r2SCAN predicts that Ag on Ti's site in amorphous Ti47N33O20 (mean over sites) (remark: not checked against measurements; a learned potential made the glass; some hops don't start from their lowest state; some hops differ from the host atom's; sites were chosen for an easy hop of the host's atom) has a binding energy to a neighbouring Ti vacancy (positive if they attract) of 0.17 eV.
PBEsol on r²SCAN geometries gives Re_Ti substitutional defect in amorphous Ti42C17N41 (site-averaged) (remark: not checked against measurements; a learned potential made the glass; sites were chosen for an easy hop of the host's atom) a binding energy to a neighbouring Ti vacancy (positive if they attract) of 0.17 eV, a barrier to hop into a neighbouring Ti vacancy of 2.12 eV and an activation energy of the vacancy hop relative to Ti's own (barrier difference less binding) of 0.57 eV.
PBEsol on r²SCAN geometries predicts that Ir_Ti substitutional defect in amorphous TiB2 (site-averaged) (remark: not checked against measurements; a learned potential made the glass; some hops differ from the host atom's; sites were chosen for an easy hop of the host's atom) has a binding energy to a neighbouring Ti vacancy (positive if they attract) of 0.08 eV and an activation energy of the vacancy hop relative to Ti's own (barrier difference less binding) of -0.47 eV.
r2SCAN predicts that Mo_Ti substitutional defect in amorphous TiSi (site-averaged) (remark: not checked against measurements; a learned potential made the glass; sites were chosen for an easy hop of the host's atom) has a binding energy to a neighbouring Ti vacancy (positive if they attract) of -0.07 eV, a barrier to hop into a neighbouring Ti vacancy of 1.15 eV and an activation energy of the vacancy hop relative to Ti's own (barrier difference less binding) of 0.36 eV.
RPBE on r²SCAN geometries gives Si_Ti substitutional defect in amorphous TiN (site-averaged) (remark: not checked against measurements; a learned potential made the glass; sites were chosen for an easy hop of the host's atom) a binding energy to a neighbouring Ti vacancy (positive if they attract) of 0.38 eV, a barrier to hop into a neighbouring Ti vacancy of 0.87 eV and an activation energy of the vacancy hop relative to Ti's own (barrier difference less binding) of -0.65 eV.
PBEsol on r²SCAN geometries predicts that Ir_Ti substitutional defect in amorphous Ti42C17N41 (site-averaged) (remark: not checked against measurements; a learned potential made the glass; some hops differ from the host atom's; sites were chosen for an easy hop of the host's atom) has a binding energy to a neighbouring Ti vacancy (positive if they attract) of -0.03 eV and an activation energy of the vacancy hop relative to Ti's own (barrier difference less binding) of -0.10 eV.
RPBE on r²SCAN geometries gives substitutional K on the Ti site in amorphous Ti42C17N41 (average over sites) (remark: not checked against measurements; a learned potential made the glass; some hops differ from the host atom's; only 2 sites gave a value; sites were chosen for an easy hop of the host's atom) a binding energy to a neighbouring Ti vacancy (positive if they attract) of 1.50 eV.
r2SCAN gives Ta_Ti substitutional defect in amorphous Ti47N33O20 (site-averaged) (remark: not checked against measurements; a learned potential made the glass; sites were chosen for an easy hop of the host's atom) a binding energy to a neighbouring Ti vacancy (positive if they attract) of 0.14 eV, a barrier to hop into a neighbouring Ti vacancy of 1.19 eV and an activation energy of the vacancy hop relative to Ti's own (barrier difference less binding) of 0.13 eV.